First-principles data

Crystal	Symmetry	Functional	Calculated electronic band gap [eV]
ordered CaAs0.5P0.5	R3m	HSE06	0.55